First-principles data

| Crystal | System | Theory | Remark | Result |
|---|---|---|---|---|
| F_O defect in a-In-Ga-Zn-O with a cation ratio of In:Ga:Zn = 5:1:6 | at an O site with original In–O bond lengths of 1.99, 2.19, 2.20 and 2.24 Å | HSE06 (relaxed in HSE06) | a learned potential made the glass; not checked against measurements; one site in one model | reaction energy for filling the oxygen vacancy with ½F2 (charge state 0 → +1, Fermi level at the CBM, negative if favorable) -3.26 eV; reaction energy for filling the oxygen vacancy with ½F2 (charge state +2 → +1, Fermi level at the CBM, negative if favorable) -3.28 eV |
| F on O's site in amorphous In-Ga-Zn oxide (In:Ga:Zn = 2:1:1) | at an O site originally bonded to Zn at 1.91 Å, Zn at 1.95 Å, In at 2.18 Å, In at 2.28 Å | HSE06 (relaxed in HSE06) | a learned potential made the glass; not checked against measurements; one site in one model | reaction energy for filling the oxygen vacancy with ½F2 (charge state 0 → +1, Fermi level at the CBM, negative if favorable) -4.72 eV; reaction energy for filling the oxygen vacancy with ½F2 (charge state +2 → +1, Fermi level at the CBM, negative if favorable) -4.57 eV |
| substitutional nitrogen impurity (N_O) in low-density (5.53 g cm⁻³) amorphous InGaZnO4 | average over sites | HISS | a learned potential made the glass; not checked against measurements, and a related check on crystals missed; the sites that gave a value needn't be typical | reaction energy for filling the oxygen vacancy with ½N2 (charge state 0 → -1, Fermi level at the CBM, negative if favorable) 0.01 eV; reaction energy for filling the oxygen vacancy with ½N2 (charge state +2 → -1, Fermi level at the CBM, negative if favorable) -0.97 eV |
| N on O's site in amorphous In-Ga-Zn oxide (In:Ga:Zn = 3:2:1) | at an O site originally bonded to In at 2.08 Å, In at 2.13 Å, In at 2.27 Å | r²SCAN | a learned potential made the glass; not checked against measurements, and a related check on crystals missed; one site in one model | reaction energy for filling the oxygen vacancy with ½N2 (charge state 0 → -1, Fermi level at the CBM, negative if favorable) 0.65 eV; reaction energy for filling the oxygen vacancy with ½N2 (charge state +2 → -1, Fermi level at the CBM, negative if favorable) 0.41 eV |
| N on O's site in amorphous In-Ga oxide (In:Ga = 1:2) | at an O site originally bonded to Ga at 1.85 Å, In at 2.12 Å, In at 2.19 Å, Ga at 2.21 Å | DD-PBE0 | a learned potential made the glass; not checked against measurements, and a related check on crystals missed; one site in one model | reaction energy for filling the oxygen vacancy with ½N2 (charge state 0 → -1, Fermi level at the CBM, negative if favorable) -1.43 eV; reaction energy for filling the oxygen vacancy with ½N2 (charge state +2 → -1, Fermi level at the CBM, negative if favorable) -3.16 eV |
| N on O's site in amorphous In-Ga-Zn oxide (In:Ga:Zn = 3:1:1) | at an O site originally bonded to Ga at 1.86 Å, Zn at 2.06 Å, In at 2.34 Å, In at 2.48 Å | HSE | a learned potential made the glass; not checked against measurements, and a related check on crystals missed; one site in one model | reaction energy for filling the oxygen vacancy with ½N2 (charge state 0 → -1, Fermi level at the CBM, negative if favorable) 0.67 eV; reaction energy for filling the oxygen vacancy with ½N2 (charge state +2 → -1, Fermi level at the CBM, negative if favorable) 2.47 eV |
| F_O defect in a-In-Ga-Zn-O with a cation ratio of In:Ga:Zn = 2:1:2 | at an O site with original bond lengths of 1.82 and 1.85 Å (Ga–O) and 1.98 Å (Zn–O) | r²SCAN | a learned potential made the glass; not checked against measurements; one site in one model | reaction energy for filling the oxygen vacancy with ½F2 (charge state 0 → +1, Fermi level at the CBM, negative if favorable) -4.90 eV; reaction energy for filling the oxygen vacancy with ½F2 (charge state +2 → +1, Fermi level at the CBM, negative if favorable) -4.10 eV |
| Cl on O's site in amorphous In-Ga-Zn oxide (In:Ga:Zn = 1:3:2) | at an O site originally bonded to Ga at 1.84 Å, Ga at 1.85 Å, Zn at 1.99 Å | HSE06 (relaxed in HSE06) | a learned potential made the glass; not checked against measurements; one site in one model | reaction energy for filling the oxygen vacancy with ½Cl2 (charge state 0 → +1, Fermi level at the CBM, negative if favorable) -1.19 eV; reaction energy for filling the oxygen vacancy with ½Cl2 (charge state +2 → +1, Fermi level at the CBM, negative if favorable) -2.24 eV |
| O-site Cl in amorphous In-Zn mixed oxide ([In]:[Zn] = 1:2) | average over sites | HISS | a learned potential made the glass; not checked against measurements; the sites that gave a value needn't be typical | reaction energy for filling the oxygen vacancy with ½Cl2 (charge state 0 → +1, Fermi level at the CBM, negative if favorable) -1.67 eV; reaction energy for filling the oxygen vacancy with ½Cl2 (charge state +2 → +1, Fermi level at the CBM, negative if favorable) -2.29 eV |
| O-site N in amorphous In-Ga mixed oxide ([In]:[Ga] = 1:1) | at an O site with original bond lengths of 1.84 and 1.85 Å (Ga–O) and 2.18 Å (In–O) | HSE06 (relaxed in HSE06) | a learned potential made the glass; not checked against measurements, and a related check on crystals missed; one site in one model | reaction energy for filling the oxygen vacancy with ½N2 (charge state 0 → -1, Fermi level at the CBM, negative if favorable) -0.17 eV; reaction energy for filling the oxygen vacancy with ½N2 (charge state +2 → -1, Fermi level at the CBM, negative if favorable) -0.97 eV |
| O-site N in amorphous Ga-Zn mixed oxide ([Ga]:[Zn] = 2:1) | at the oxygen site bound to gallium at 1.85 and 2.03 Å and to zinc at 2.12 and 2.15 Å prior to defect formation | HSE06 (relaxed in HSE06) | a learned potential made the glass; not checked against measurements, and a related check on crystals missed; one site in one model | reaction energy for filling the oxygen vacancy with ½N2 (charge state 0 → -1, Fermi level at the CBM, negative if favorable) -0.51 eV; reaction energy for filling the oxygen vacancy with ½N2 (charge state +2 → -1, Fermi level at the CBM, negative if favorable) -1.24 eV |
| N_O defect in a-In-Ga-Zn-O with a cation ratio of In:Ga:Zn = 10:1:1 | parent site O, CN = 3: Ga (1.87 Å), In (2.19 Å), In (2.31 Å) | HSE06 (relaxed in HSE06) | a learned potential made the glass; not checked against measurements, and a related check on crystals missed; one site in one model | reaction energy for filling the oxygen vacancy with ½N2 (charge state 0 → -1, Fermi level at the CBM, negative if favorable) 0.49 eV; reaction energy for filling the oxygen vacancy with ½N2 (charge state +2 → -1, Fermi level at the CBM, negative if favorable) 1.33 eV |
| O-site F in amorphous In-Zn mixed oxide ([In]:[Zn] = 1:5) | at the oxygen site bound to zinc at 2.00 and 2.11 Å and to indium at 2.15 and 2.21 Å prior to defect formation | DD-PBE0 | a learned potential made the glass; not checked against measurements; one site in one model | reaction energy for filling the oxygen vacancy with ½F2 (charge state 0 → +1, Fermi level at the CBM, negative if favorable) -4.33 eV; reaction energy for filling the oxygen vacancy with ½F2 (charge state +2 → +1, Fermi level at the CBM, negative if favorable) -4.56 eV |
| F on O's site in amorphous In-Ga-Zn oxide (In:Ga:Zn = 1:1:2) | at an O site originally bonded to Zn at 1.93 Å, Zn at 2.01 Å, In at 2.08 Å, Zn at 2.11 Å | HSE06 (relaxed in HSE06) | a learned potential made the glass; not checked against measurements; one site in one model | reaction energy for filling the oxygen vacancy with ½F2 (charge state 0 → +1, Fermi level at the CBM, negative if favorable) -3.53 eV; reaction energy for filling the oxygen vacancy with ½F2 (charge state +2 → +1, Fermi level at the CBM, negative if favorable) -4.40 eV |
| O-site Cl in amorphous In-Zn mixed oxide ([In]:[Zn] = 1:3) | at an O site with original bond lengths of 1.98, 2.03 and 2.04 Å (Zn–O) and 2.06 Å (In–O) | DD-PBE0 | a learned potential made the glass; not checked against measurements; one site in one model | reaction energy for filling the oxygen vacancy with ½Cl2 (charge state 0 → +1, Fermi level at the CBM, negative if favorable) -1.13 eV; reaction energy for filling the oxygen vacancy with ½Cl2 (charge state +2 → +1, Fermi level at the CBM, negative if favorable) -1.09 eV |
| N on O's site in amorphous In-Zn oxide (In:Zn = 2:1) | at an O site originally bonded to In at 2.11 Å, In at 2.14 Å, In at 2.16 Å, Zn at 2.39 Å | HSE | a learned potential made the glass; not checked against measurements, and a related check on crystals missed; one site in one model | reaction energy for filling the oxygen vacancy with ½N2 (charge state 0 → -1, Fermi level at the CBM, negative if favorable) 1.55 eV; reaction energy for filling the oxygen vacancy with ½N2 (charge state +2 → -1, Fermi level at the CBM, negative if favorable) 3.52 eV |
| F_O defect in a-In-Ga-Zn-O with a cation ratio of In:Ga:Zn = 4:2:3 | O site coordinated by one Ga (1.82 Å), two Zn (1.97, 2.02 Å) and one In (2.26 Å) in the pristine host | HSE06 (relaxed in HSE06) | a learned potential made the glass; not checked against measurements; one site in one model | reaction energy for filling the oxygen vacancy with ½F2 (charge state 0 → +1, Fermi level at the CBM, negative if favorable) -4.39 eV; reaction energy for filling the oxygen vacancy with ½F2 (charge state +2 → +1, Fermi level at the CBM, negative if favorable) -4.05 eV |
| F_O defect in a-In-Ga-Zn-O with a cation ratio of In:Ga:Zn = 2:1:3 | at an O site with original In–O bond lengths of 2.15, 2.18, 2.22 and 2.28 Å | DD-PBE0 | a learned potential made the glass; not checked against measurements; one site in one model | reaction energy for filling the oxygen vacancy with ½F2 (charge state +2 → +1, Fermi level at the CBM, negative if favorable) -4.27 eV |
| O-site Cl in amorphous Ga-Zn mixed oxide ([Ga]:[Zn] = 1:5) | at an O site with original Zn–O bond lengths of 1.90, 1.95, 1.99 and 2.06 Å | HISS | a learned potential made the glass; not checked against measurements; one site in one model | reaction energy for filling the oxygen vacancy with ½Cl2 (charge state 0 → +1, Fermi level at the CBM, negative if favorable) -1.96 eV; reaction energy for filling the oxygen vacancy with ½Cl2 (charge state +2 → +1, Fermi level at the CBM, negative if favorable) -3.35 eV |
| Cl_O defect in a-In-Ga-Zn-O with a cation ratio of In:Ga:Zn = 1:2:1 | O site originally coordinated by Zn (1.99 Å), two In (2.16 and 2.23 Å) and Ga (2.18 Å) | HSE | a learned potential made the glass; not checked against measurements; one site in one model | reaction energy for filling the oxygen vacancy with ½Cl2 (charge state 0 → +1, Fermi level at the CBM, negative if favorable) -1.55 eV; reaction energy for filling the oxygen vacancy with ½Cl2 (charge state +2 → +1, Fermi level at the CBM, negative if favorable) -2.34 eV |
| O-site F in amorphous In-Zn mixed oxide ([In]:[Zn] = 1:1) | O site originally coordinated by three Zn (1.93, 1.95, 2.18 Å) and one In (2.05 Å) | r²SCAN | a learned potential made the glass; not checked against measurements; one site in one model | reaction energy for filling the oxygen vacancy with ½F2 (charge state 0 → +1, Fermi level at the CBM, negative if favorable) -4.56 eV; reaction energy for filling the oxygen vacancy with ½F2 (charge state +2 → +1, Fermi level at the CBM, negative if favorable) -3.81 eV |
| substitutional nitrogen impurity (N_O) in amorphous Ga2O3 | O site originally coordinated by three Ga atoms at 1.86, 1.89 and 1.96 Å | HISS | a learned potential made the glass; not checked against measurements, and a related check on crystals missed; one site in one model | reaction energy for filling the oxygen vacancy with ½N2 (charge state 0 → -1, Fermi level at the CBM, negative if favorable) -1.91 eV; reaction energy for filling the oxygen vacancy with ½N2 (charge state +2 → -1, Fermi level at the CBM, negative if favorable) -4.03 eV |
| N_O defect in a-In-Ga-Zn-O with a cation ratio of In:Ga:Zn = 2:3:1 | O site whose first coordination shell was Ga, Ga, Zn and In at 1.88, 2.02, 2.12 and 2.22 Å, respectively | HSE | a learned potential made the glass; not checked against measurements, and a related check on crystals missed; one site in one model | reaction energy for filling the oxygen vacancy with ½N2 (charge state 0 → -1, Fermi level at the CBM, negative if favorable) -0.56 eV; reaction energy for filling the oxygen vacancy with ½N2 (charge state +2 → -1, Fermi level at the CBM, negative if favorable) -0.11 eV |
| Cl_O defect in a-In-Ga-Zn-O with a cation ratio of In:Ga:Zn = 1:1:4 | parent site O, CN = 3: Ga (1.82 Å), Zn (1.90 Å), Zn (1.94 Å) | HSE | a learned potential made the glass; not checked against measurements; one site in one model | reaction energy for filling the oxygen vacancy with ½Cl2 (charge state 0 → +1, Fermi level at the CBM, negative if favorable) -1.95 eV; reaction energy for filling the oxygen vacancy with ½Cl2 (charge state +2 → +1, Fermi level at the CBM, negative if favorable) -2.58 eV |